| Compound | Space group | System | Functional | Result | expt. |
|---|---|---|---|---|---|
| V2TiReS8 | Pmm2 | Pmm2 order with 57% unlike pairs | r2SCAN+D3(BJ) | density of states within about 0.4 eV of the Fermi energy 0.197 states/eV per atom; DOS spin polarization near EF 49.94 %; maximum local spin moment 0.897 μ_B | - |
| MgLa2SiSe6 | R-3 | - | PBEsol+D3 | cell volume per atom 23.7 Å³ per atom | - |
| hexagonal NbB2 | - | +3.6% biaxial strain in the (10-10) plane, other dimensions held | WC | computed E_gap 0.00 eV | unstrained NbB2 (AlB2 type, P6/mmm): band gap = 0 eV (a metal, no gap) |
| NiPtSi2 | Pmn21 | - | BEEF-vdW | cell volume per atom 14.0 Å³ per atom | - |
| SrZnS2O8 | P-3 | - | PBEsol | bulk modulus K 43 GPa | - |
| ZrTaSnS6 | Cm | - | HSE06+D3(BJ) | density of states within about 0.2 eV of the Fermi energy 0.161 states/eV per atom | - |
| Co3AsO8 | R-3m | at 10 GPa | r2SCAN | DOS spin polarization near EF -74.97 %; maximum local spin moment 0.498 μ_B | - |
| ordered Ge0.5Si0.5O2 | I41md | -1.5% biaxial strain in the (001) plane | QSGW | computed E_gap 7.45 eV | - |
| Co4Cu5 | I4/mmm | - | PBEsol | volumetric mass density 9.335 g cm⁻³; mean distance to the closest neighbouring atom 2.422 Å; a 7.527 Å; unit-cell edge length c 3.476 Å; ⟨d⟩ from the Cu site to its 12 NNs 2.509 Å | - |
| Sc2FeTl4Sn2 | I4/mmm | - | PBEsol | volumetric mass density 9.610 g cm⁻³; mean distance to the closest neighbouring atom 2.779 Å; a 4.457 Å; unit-cell edge length c 20.89 Å; ⟨d⟩ from the Tl site to its 3 NNs 2.820 Å | - |
| Sc2InAgSe4 | P2/m | - | PET-MAD-S 1.6 (machine-learned potential) | lowest zone-center optical phonon frequency (negative if imaginary) -35.43 cm-1 | - |
| In2AlN3 | P3m1 | +1% uniaxial strain along [0001] | r2SCAN | a 3.381 Å; unit-cell edge length c 16.87 Å; volumetric mass density 5.941 g cm⁻³; mean distance to the closest neighbouring atom 2.021 Å; minimum first-shell distance around N 1.868 Å; longest N bond length in the first coordination shell 2.201 Å | - |